Relaxed structures from a DFT study of Pd on C's site in C (Fd-3m)

They can include metastable forms and reference structures, such as a clean host or a free molecule. Learned potentials proposed many of the starting structures, and made any amorphous part.

A periodic cell (C255Pd, net moment 2 μB), relaxed in HSE06:
256
Lattice="-7.0907 7.0907 7.0907 7.0907 -7.0907 7.0907 7.0907 7.0907 -7.0907" pbc="T T T"
C 6.202 6.201 -6.199
C 7.086 5.32 -5.317
C 5.317 7.09 -5.315
C 6.203 4.431 -4.43
C 4.433 6.205 -4.429
C 3.549 3.546 -3.543
C 7.088 3.545 -3.546
C 5.319 5.318 -3.544
C 3.552 7.097 -3.544
C 2.667 2.663 -2.655
C 4.434 4.432 -2.658
C 7.974 4.432 -2.662
C 2.672 6.218 -2.659
C 6.204 6.205 -2.66
C 4.434 7.98 -2.661
C 3.549 1.775 -1.772
C 7.088 1.772 -1.773
C 5.319 3.543 -1.775
C 8.863 3.542 -1.775
C 1.794 3.556 -1.762
C 3.552 5.323 -1.772
C 7.091 5.316 -1.775
C 1.776 7.096 -1.774
C 5.319 7.091 -1.774
C 3.544 8.865 -1.777
C 10.599 1.745 -1.736
C 2.665 0.89 -0.883
C 6.203 0.888 -0.887
C 9.715 0.877 -0.852
C 4.434 2.659 -0.885
C 7.974 2.656 -0.885
C 2.671 4.438 -0.88
C 6.205 4.426 -0.892
C 0.892 6.214 -0.882
C 4.434 6.204 -0.889
C 2.655 7.981 -0.892
C 0.932 2.662 -0.842
C 0 0 0.004
C 3.546 0.006 -0.004
C 7.086 0.001 0.003
C 10.629 -0.012 0.018
C 1.797 1.776 0.024
C 5.319 1.773 0
C 8.846 1.769 0.017
C 3.552 3.546 0.005
C 7.091 3.542 -0.002
C 0.012 3.552 0.018
C 1.777 5.322 0.004
C 5.319 5.307 -0.011
C -0.001 7.095 0.003
C 3.545 7.092 -0.004
C 1.749 8.866 -0.024
C 2.614 9.753 0.84
C 2.654 -0.876 0.881
C 6.202 -0.881 0.883
C 9.745 -0.892 0.897
C 0.889 0.889 0.892
C 4.433 0.889 0.887
C 7.967 0.886 0.896
C 11.52 0.883 0.892
C -0.883 2.66 0.892
C 2.672 2.659 0.9
C 6.204 2.658 0.887
C 9.748 2.656 0.889
C 0.892 4.436 0.897
C 4.434 4.429 0.887
C 7.98 4.426 0.883
C -0.887 6.213 0.896
C 2.66 6.206 0.889
C 6.206 6.18 0.863
C 0.88 7.979 0.883
C 4.427 7.982 0.873
C 0.876 11.527 0.881
C 5.323 7.065 1.747
C 3.496 8.882 1.717
C 3.538 -1.755 1.761
C 7.09 -1.768 1.773
C 10.637 -1.777 1.779
C 1.77 0.004 1.774
C 5.317 0.003 1.772
C 8.86 0.001 1.777
C 0 1.773 1.776
C 3.552 1.774 1.779
C 7.086 1.772 1.777
C 10.636 1.772 1.775
C -1.773 3.545 1.775
C 1.776 3.544 1.779
C 5.319 3.543 1.773
C 8.865 3.542 1.773
C -0.001 5.32 1.777
C 3.545 5.313 1.774
C 7.095 5.308 1.768
C -1.773 7.095 1.777
C 1.768 7.09 1.773
C -0.004 8.864 1.772
C -1.774 10.629 1.779
C 1.754 10.643 1.761
C 2.624 -2.625 2.65
C 9.755 -2.656 2.663
C 6.204 -2.648 2.659
C 0.877 -0.877 2.659
C 4.43 -0.881 2.656
C 7.98 -0.881 2.662
C -0.888 0.888 2.661
C 2.659 0.887 2.661
C 6.202 0.888 2.661
C 9.75 0.888 2.66
C -2.659 2.658 2.659
C 0.886 2.657 2.662
C 4.434 2.657 2.662
C 7.976 2.658 2.659
C -0.888 4.431 2.66
C 2.655 4.425 2.663
C 6.205 4.427 2.658
C -2.659 6.205 2.659
C 0.88 6.201 2.662
C 4.427 6.191 2.664
C -0.888 7.979 2.661
C 2.647 7.976 2.659
C -2.658 9.747 2.662
C 0.88 9.751 2.656
C 3.508 -3.509 3.518
C 1.756 -1.756 3.542
C 5.32 -1.766 3.543
C 8.887 -1.749 3.549
C -0.005 0.004 3.545
C 3.545 0.002 3.545
C 7.091 0.003 3.546
C -1.774 1.773 3.545
C 1.772 1.772 3.546
C 5.317 1.772 3.546
C 8.863 1.773 3.544
C -3.544 3.543 3.544
C -0.007 3.539 3.546
C 3.544 3.541 3.547
C 7.09 3.543 3.544
C -1.774 5.318 3.544
C 1.749 5.294 3.549
C 5.316 5.31 3.547
C -3.544 7.091 3.544
C -0.004 7.09 3.546
C -1.773 8.864 3.546
C 1.766 8.86 3.543
C 7.146 -3.496 3.564
C 3.496 7.035 3.564
C 4.439 -2.652 4.424
C 8.023 -2.615 4.435
C 2.658 -0.884 4.429
C 6.207 -0.881 4.433
C 0.885 0.886 4.431
C 4.432 0.887 4.431
C 7.976 0.889 4.43
C -0.89 2.656 4.43
C 2.658 2.656 4.432
C 6.201 2.657 4.429
C 9.748 2.659 4.429
C -2.66 4.432 4.429
C 0.872 4.418 4.432
C 4.428 4.423 4.436
C 7.976 4.429 4.429
C -4.429 6.204 4.429
C -0.889 6.205 4.43
C 2.614 6.158 4.435
C 6.199 6.191 4.436
C -2.658 7.98 4.429
C 0.88 7.973 4.433
C -0.887 9.749 4.431
C 2.652 9.742 4.424
C 6.433 -4.246 4.618
C 4.245 7.748 4.618
C 3.548 -1.773 5.315
C 7.102 -1.755 5.325
C 1.774 0 5.315
C 5.318 0.002 5.318
C -0.001 1.771 5.316
C 3.547 1.771 5.316
C 7.084 1.774 5.312
C -1.775 3.546 5.314
C 1.767 3.538 5.319
C 5.316 3.541 5.319
C 8.858 3.546 5.311
C -3.546 5.323 5.311
C -0.006 5.314 5.317
C 3.535 5.296 5.329
C 7.089 5.313 5.319
C -5.314 7.092 5.319
C -1.774 7.097 5.312
C 1.754 7.079 5.325
C 7.146 -5.299 5.367
C 5.345 -3.509 5.355
C 5.299 7.035 5.367
C 6.204 -6.205 6.216
C 4.439 -4.439 6.211
C 2.663 -2.663 6.2
C 6.213 -2.625 6.239
C 0.889 -0.89 6.199
C 4.434 -0.884 6.205
C -0.886 0.885 6.2
C 2.665 0.885 6.199
C 6.203 0.887 6.204
C -2.663 2.663 6.196
C 0.886 2.656 6.201
C 4.431 2.656 6.205
C 7.963 2.659 6.191
C -4.438 4.438 6.192
C -0.891 4.435 6.198
C 2.653 4.419 6.211
C 6.2 4.425 6.208
C -2.659 6.218 6.191
C 0.876 6.198 6.209
C 4.428 6.158 6.249
C 5.32 -5.321 7.097
C 3.548 -3.548 7.091
C 1.776 -1.776 7.087
C 5.321 -1.756 7.107
C 0.004 -0.005 7.081
C 3.548 0 7.089
C -1.775 1.774 7.083
C 1.783 1.771 7.08
C 5.317 1.772 7.091
C -0.002 3.546 7.086
C 3.544 3.538 7.096
C 7.084 3.544 7.087
C -3.556 3.556 7.069
C -5.322 5.322 7.086
C -1.776 5.341 7.067
C 1.768 5.313 7.095
C 5.314 5.294 7.114
C -2.662 4.476 7.931
C 4.434 -2.658 7.98
C 2.664 -0.89 7.974
C 0.91 0.884 7.953
C 4.432 0.886 7.978
C -0.892 2.663 7.964
C 2.662 2.656 7.977
C 6.202 2.657 7.978
C 0.884 4.43 7.979
C 4.431 4.418 7.991
C 0.025 1.767 8.838
C -1.792 3.594 8.808
C 3.548 -1.775 8.863
C 1.782 -0.005 8.859
C 3.547 1.771 8.864
C 1.777 3.546 8.865
C -2.845 2.845 9.521
C -0.76 0.76 9.623
C 2.665 -2.665 9.749
C 0.91 -0.91 9.748
C 2.663 0.885 9.749
C 0.899 2.663 9.755
C 1.783 -1.784 10.634
C 0.025 -0.025 10.63
C 1.78 1.774 10.638
Pd -1.825 1.825 10.688
C 0.899 0.891 11.527
C 0.884 -0.884 13.293

A periodic cell (C255Pd, charge -1, net moment 3 μB), relaxed in HSE06:
256
Lattice="-7.0907 7.0907 7.0907 7.0907 -7.0907 7.0907 7.0907 7.0907 -7.0907" pbc="T T T"
C 6.201 6.202 -6.2
C 7.085 5.322 -5.317
C 5.316 7.091 -5.316
C 6.202 4.431 -4.431
C 4.432 6.205 -4.43
C 3.547 3.545 -3.544
C 7.088 3.545 -3.546
C 5.318 5.318 -3.545
C 3.551 7.096 -3.544
C 2.664 2.661 -2.657
C 4.433 4.431 -2.66
C 7.972 4.434 -2.662
C 2.67 6.216 -2.659
C 6.203 6.205 -2.661
C 4.433 7.979 -2.66
C 3.547 1.774 -1.772
C 7.088 1.772 -1.772
C 5.319 3.54 -1.778
C 8.861 3.543 -1.774
C 1.789 3.554 -1.764
C 3.55 5.322 -1.773
C 7.09 5.314 -1.778
C 1.776 7.096 -1.773
C 5.319 7.091 -1.775
C 3.545 8.865 -1.775
C 10.594 1.75 -1.731
C 2.663 0.889 -0.884
C 6.202 0.887 -0.887
C 4.433 2.658 -0.887
C 7.972 2.656 -0.884
C 2.668 4.436 -0.881
C 6.203 4.42 -0.898
C 0.89 6.214 -0.881
C 4.434 6.202 -0.89
C 2.656 7.98 -0.89
C 9.71 0.885 -0.847
C 0.925 2.66 -0.847
C -0.002 0.002 0.002
C 3.545 0.005 -0.003
C 7.085 0 0.004
C 10.627 -0.008 0.017
C 1.793 1.777 0.021
C 5.317 1.773 0
C 8.842 1.769 0.021
C 3.55 3.545 0.004
C 7.09 3.54 -0.004
C 0.008 3.554 0.017
C 1.776 5.322 0.004
C 5.321 5.297 -0.021
C -0.001 7.096 0.004
C 3.547 7.093 -0.002
C 1.751 8.867 -0.021
C 6.205 6.165 0.847
C 2.619 9.751 0.847
C 2.654 -0.877 0.882
C 6.201 -0.882 0.884
C 9.745 -0.891 0.896
C 0.888 0.889 0.891
C 4.432 0.888 0.887
C 7.965 0.887 0.898
C 11.52 0.884 0.892
C -0.885 2.661 0.892
C 2.67 2.658 0.898
C 6.203 2.657 0.887
C 9.747 2.656 0.891
C 0.89 4.436 0.896
C 4.434 4.427 0.884
C 7.981 4.422 0.882
C -0.887 6.216 0.898
C 2.661 6.207 0.889
C 0.882 7.98 0.884
C 4.433 7.979 0.879
C 0.876 11.527 0.882
C 5.34 7.049 1.731
C 3.503 8.886 1.731
C 3.536 -1.756 1.764
C 7.088 -1.77 1.775
C 10.636 -1.776 1.778
C 1.768 0.005 1.773
C 5.316 0.002 1.773
C 8.859 0 1.778
C -0.001 1.774 1.775
C 3.551 1.774 1.779
C 7.084 1.771 1.779
C 10.636 1.772 1.775
C -1.772 3.545 1.775
C 1.776 3.545 1.778
C 5.319 3.543 1.773
C 8.867 3.54 1.773
C -0.001 5.322 1.778
C 3.547 5.316 1.775
C 7.099 5.302 1.764
C -1.772 7.096 1.779
C 1.77 7.093 1.775
C -0.003 8.865 1.773
C -1.774 10.63 1.779
C 1.756 10.645 1.764
C 6.202 -2.651 2.661
C 9.753 -2.657 2.662
C 2.619 -2.62 2.658
C 0.874 -0.875 2.66
C 4.429 -0.881 2.657
C 7.979 -0.882 2.662
C -0.889 0.889 2.66
C 2.659 0.888 2.66
C 6.202 0.888 2.662
C 9.75 0.887 2.661
C -2.657 2.657 2.66
C 0.885 2.658 2.661
C 4.433 2.658 2.662
C 7.976 2.657 2.66
C -0.888 4.431 2.661
C 2.656 4.427 2.662
C 6.206 4.427 2.657
C -2.658 6.205 2.66
C 0.882 6.202 2.662
C 4.433 6.196 2.661
C -0.888 7.979 2.662
C 2.651 7.979 2.661
C -2.658 9.747 2.662
C 0.881 9.752 2.657
C 3.503 -3.504 3.523
C 1.751 -1.752 3.542
C 5.317 -1.768 3.546
C 8.884 -1.752 3.55
C -0.006 0.006 3.544
C 3.545 0.002 3.544
C 7.09 0.002 3.547
C -1.773 1.773 3.546
C 1.772 1.773 3.546
C 5.317 1.773 3.546
C 8.863 1.773 3.546
C -3.54 3.54 3.544
C -0.006 3.54 3.547
C 3.545 3.543 3.547
C 7.09 3.543 3.544
C -1.773 5.318 3.546
C 1.751 5.297 3.549
C 5.318 5.313 3.546
C -3.544 7.091 3.544
C -0.003 7.091 3.547
C -1.773 8.863 3.546
C 1.767 8.863 3.546
C 7.132 -3.503 3.568
C 3.503 7.049 3.568
C 4.433 -2.651 4.43
C 8.016 -2.62 4.433
C 2.656 -0.882 4.429
C 6.206 -0.881 4.434
C 0.885 0.887 4.43
C 4.433 0.888 4.43
C 7.976 0.888 4.431
C -0.889 2.657 4.431
C 2.659 2.657 4.431
C 6.202 2.658 4.43
C 9.75 2.658 4.43
C -2.659 4.431 4.43
C 0.874 4.42 4.431
C 4.429 4.427 4.434
C 7.979 4.427 4.429
C -4.428 6.202 4.429
C -0.889 6.205 4.431
C 2.619 6.165 4.433
C 6.202 6.197 4.43
C -2.658 7.979 4.43
C 0.881 7.975 4.434
C -0.888 9.747 4.43
C 2.651 9.748 4.43
C 6.394 -4.241 4.622
C 4.241 7.786 4.623
C 3.547 -1.77 5.316
C 7.099 -1.756 5.327
C 1.776 0 5.313
C 5.319 0.002 5.318
C -0.001 1.772 5.316
C 3.551 1.771 5.313
C 7.084 1.774 5.313
C -1.774 3.545 5.316
C 1.768 3.54 5.318
C 5.316 3.543 5.318
C 8.859 3.545 5.313
C -3.545 5.322 5.313
C -0.006 5.314 5.318
C 3.536 5.302 5.327
C 7.088 5.316 5.316
C -5.316 7.093 5.316
C -1.774 7.096 5.313
C 1.756 7.082 5.327
C 7.132 -5.295 5.36
C 5.34 -3.504 5.36
C 5.295 7.049 5.36
C 6.202 -6.202 6.212
C 4.433 -4.434 6.213
C 2.661 -2.662 6.202
C 6.205 -2.62 6.244
C 0.89 -0.891 6.195
C 4.434 -0.882 6.207
C -0.885 0.884 6.2
C 2.67 0.887 6.193
C 6.203 0.888 6.204
C -2.662 2.661 6.2
C 0.888 2.656 6.2
C 4.432 2.657 6.204
C 7.965 2.658 6.193
C -4.437 4.436 6.195
C -0.89 4.434 6.2
C 2.654 4.422 6.209
C 6.201 4.427 6.207
C -2.659 6.216 6.193
C 0.877 6.2 6.209
C 4.43 6.165 6.244
C 5.318 -5.318 7.096
C 3.547 -3.547 7.093
C 1.776 -1.777 7.087
C 5.321 -1.752 7.112
C 0.008 -0.008 7.074
C 3.55 0 7.087
C -1.773 1.773 7.086
C 1.793 1.769 7.07
C 5.317 1.773 7.091
C -0.002 3.543 7.089
C 3.545 3.54 7.095
C 7.085 3.545 7.087
C -3.554 3.554 7.074
C -5.323 5.322 7.087
C -1.777 5.339 7.07
C 1.768 5.314 7.095
C 5.314 5.297 7.112
C 0.925 0.885 7.938
C -2.661 4.471 7.938
C 4.434 -2.657 7.982
C 2.668 -0.891 7.973
C 4.433 0.887 7.978
C -0.889 2.657 7.969
C 2.663 2.656 7.975
C 6.202 2.658 7.978
C 0.883 4.429 7.98
C 4.432 4.42 7.989
C 0.041 1.75 8.822
C -1.796 3.587 8.822
C 3.55 -1.776 8.864
C 1.789 -0.008 8.855
C 3.547 1.772 8.864
C 1.774 3.543 8.866
C -0.696 0.696 9.559
C -2.85 2.85 9.56
C 0.925 -0.925 9.749
C 2.664 0.884 9.748
C 2.67 -2.671 9.751
C 0.894 2.657 9.752
C 1.793 -1.794 10.632
C 0.041 -0.042 10.614
Pd -1.773 1.772 10.636
C 1.777 1.773 10.636
C 0.894 0.888 11.521
C 0.883 -0.884 13.293

A periodic cell (C255Pd, charge +1, net moment 1 μB), relaxed in DD-r2SCAN (17.3% exact exchange):
256
Lattice="-7.0916 7.0916 7.0916 7.0916 -7.0916 7.0916 7.0916 7.0916 -7.0916" pbc="T T T"
C 6.201 6.205 -6.202
C 7.086 5.323 -5.319
C 5.316 7.092 -5.315
C 6.201 4.433 -4.432
C 4.431 6.205 -4.43
C 3.547 3.546 -3.545
C 7.087 3.547 -3.547
C 5.317 5.319 -3.546
C 3.547 7.094 -3.544
C 2.664 2.661 -2.658
C 9.731 2.663 -2.656
C 4.432 4.431 -2.661
C 7.971 4.435 -2.663
C 2.665 6.212 -2.658
C 6.204 6.205 -2.662
C 4.433 7.979 -2.66
C 2.66 9.75 -2.66
C 3.547 1.773 -1.773
C 7.087 1.771 -1.772
C 5.318 3.539 -1.78
C 8.856 3.548 -1.771
C 1.784 3.553 -1.766
C 3.548 5.321 -1.774
C 7.09 5.314 -1.78
C 1.775 7.096 -1.772
C 5.319 7.09 -1.777
C 3.545 8.865 -1.774
C 10.592 1.77 -1.728
C 2.661 0.889 -0.886
C 6.201 0.886 -0.885
C 0.912 2.669 -0.858
C 4.432 2.658 -0.887
C 7.971 2.656 -0.884
C 2.666 4.437 -0.882
C 6.204 4.418 -0.901
C 0.89 6.215 -0.88
C 4.435 6.202 -0.892
C 2.658 7.981 -0.889
C 9.713 0.882 -0.849
C -0.002 0.002 0.004
C 3.544 0.004 -0.002
C 7.086 0 0.004
C 10.627 -0.005 0.016
C 1.783 1.775 0.012
C 5.317 1.772 0
C 8.846 1.771 0.018
C 3.548 3.544 0.002
C 7.09 3.538 -0.004
C 0.005 3.556 0.016
C 1.775 5.323 0.004
C 5.321 5.293 -0.025
C -0.001 7.097 0.004
C 3.546 7.092 -0.002
C 1.76 8.867 -0.01
C 6.213 6.155 0.836
C 2.653 -0.877 0.882
C 6.201 -0.883 0.887
C 9.745 -0.891 0.896
C 0.886 0.89 0.89
C 4.431 0.888 0.887
C 7.967 0.885 0.897
C 11.52 0.885 0.895
C -0.885 2.663 0.895
C 2.665 2.66 0.893
C 6.204 2.656 0.886
C 9.748 2.656 0.893
C 0.89 4.438 0.896
C 4.435 4.427 0.883
C 7.984 4.418 0.88
C -0.886 6.216 0.897
C 2.661 6.208 0.89
C 0.883 7.982 0.887
C 4.439 7.978 0.875
C 2.63 9.761 0.861
C 0.876 11.53 0.882
C 5.34 7.034 1.715
C 3.535 -1.757 1.768
C 7.089 -1.769 1.775
C 10.636 -1.775 1.777
C 1.768 0.005 1.773
C 5.316 0.003 1.773
C 8.86 0 1.779
C -0.001 1.775 1.776
C 3.547 1.774 1.776
C 7.087 1.771 1.778
C 10.636 1.771 1.778
C -1.772 3.547 1.778
C 1.775 3.547 1.777
C 5.319 3.542 1.772
C 8.868 3.538 1.774
C -0.001 5.323 1.779
C 3.546 5.316 1.773
C 7.104 5.294 1.761
C -1.772 7.096 1.778
C 1.769 7.093 1.775
C -0.004 8.866 1.773
C 3.512 8.879 1.75
C -1.775 10.635 1.776
C 1.756 10.647 1.768
C 9.753 -2.659 2.662
C 2.622 -2.622 2.655
C 6.199 -2.645 2.665
C 0.876 -0.876 2.659
C 4.428 -0.878 2.658
C 7.977 -0.883 2.663
C -0.889 0.888 2.661
C 2.658 0.89 2.659
C 6.203 0.888 2.661
C 9.75 0.886 2.663
C -2.657 2.656 2.662
C 0.886 2.66 2.662
C 4.433 2.658 2.66
C 7.978 2.656 2.661
C -0.887 4.433 2.663
C 2.658 4.43 2.662
C 6.209 4.423 2.656
C -2.657 6.205 2.661
C 0.883 6.205 2.663
C 4.439 6.194 2.66
C -0.889 7.98 2.661
C 2.644 7.983 2.665
C -2.659 9.75 2.66
C 0.878 9.755 2.658
C 3.5 -3.501 3.543
C 1.754 -1.755 3.544
C 5.315 -1.762 3.549
C 8.875 -1.761 3.548
C -0.005 0.004 3.545
C 3.544 0.004 3.545
C 7.091 0.003 3.548
C -1.773 1.772 3.546
C 1.772 1.774 3.545
C 5.319 1.773 3.545
C 8.864 1.772 3.547
C -3.539 3.539 3.546
C -0.003 3.544 3.547
C 3.545 3.544 3.546
C 7.092 3.542 3.546
C -1.773 5.319 3.547
C 1.76 5.308 3.548
C 5.32 5.31 3.545
C -3.542 7.09 3.546
C -0.004 7.092 3.548
C -1.774 8.864 3.545
C 1.761 8.867 3.549
C 7.114 -3.513 3.56
C 3.512 7.069 3.56
C 4.429 -2.64 4.436
C 8.003 -2.631 4.442
C 2.657 -0.88 4.429
C 6.206 -0.878 4.436
C 0.886 0.888 4.429
C 4.435 0.889 4.43
C 7.978 0.888 4.433
C -0.888 2.658 4.432
C 2.66 2.659 4.431
C 6.204 2.658 4.431
C -2.658 4.431 4.432
C 0.879 4.426 4.434
C 4.43 4.427 4.434
C 7.981 4.427 4.43
C -4.427 6.202 4.43
C -0.889 6.205 4.433
C 2.63 6.179 4.442
C 6.204 6.194 4.425
C -2.659 7.979 4.431
C 0.878 7.976 4.436
C -0.89 9.748 4.43
C 6.324 -4.265 4.6
C 4.265 7.859 4.6
C 3.543 -1.765 5.321
C 7.096 -1.757 5.329
C 1.777 0.001 5.312
C 5.32 0.004 5.32
C 0.001 1.772 5.315
C 3.552 1.773 5.312
C 7.089 1.774 5.317
C -1.774 3.546 5.317
C 1.77 3.543 5.318
C 5.318 3.544 5.319
C 8.862 3.544 5.316
C -3.545 5.321 5.316
C -0.005 5.316 5.32
C 3.538 5.307 5.326
C 7.091 5.316 5.318
C -5.317 7.092 5.318
C -1.775 7.094 5.317
C 1.756 7.086 5.329
C 7.114 -5.305 5.352
C 5.321 -3.501 5.364
C 5.304 7.069 5.352
C 6.199 -6.2 6.22
C 4.429 -4.429 6.225
C 2.66 -2.66 6.205
C 6.209 -2.622 6.242
C 0.893 -0.893 6.192
C 4.435 -0.88 6.208
C -0.883 0.882 6.196
C 2.673 0.887 6.191
C 6.205 0.89 6.206
C -2.661 2.661 6.201
C 0.889 2.657 6.2
C 4.433 2.659 6.204
C 7.971 2.66 6.199
C -4.437 4.437 6.198
C -0.889 4.433 6.203
C 2.654 4.425 6.21
C 6.202 4.43 6.206
C -2.661 6.212 6.199
C 0.876 6.201 6.211
C 4.422 6.179 6.234
C 5.315 -5.316 7.103
C 3.543 -3.544 7.1
C 1.777 -1.777 7.087
C 5.32 -1.755 7.11
C 0.012 -0.013 7.067
C 3.553 0.001 7.087
C -1.772 1.771 7.084
C 1.798 1.77 7.066
C 5.319 1.774 7.092
C -0.001 3.545 7.089
C 3.547 3.543 7.094
C 7.087 3.547 7.09
C -3.553 3.553 7.08
C -5.323 5.323 7.089
C -1.776 5.331 7.081
C 1.768 5.316 7.096
C 5.316 5.308 7.104
C 0.936 0.878 7.928
C 4.435 -2.657 7.985
C 2.673 -0.893 7.971
C 4.435 0.888 7.978
C -0.887 2.652 7.967
C 2.665 2.657 7.975
C 6.203 2.66 7.978
C 0.883 4.43 7.981
C 4.431 4.426 7.985
C -2.67 4.461 7.952
C 0.057 1.752 8.807
C -1.787 3.579 8.842
C 3.553 -1.777 8.866
C 1.797 -0.013 8.852
C 3.549 1.772 8.863
C 1.775 3.545 8.865
C -0.636 0.635 9.5
C -2.827 2.826 9.632
C 0.936 -0.937 9.743
C 2.668 0.882 9.747
C 2.673 -2.674 9.751
C 0.897 2.652 9.751
C 1.798 -1.798 10.635
C 0.057 -0.058 10.616
Pd -1.707 1.706 10.571
C 1.781 1.771 10.636
C 0.897 0.887 11.517
C 0.883 -0.883 13.294
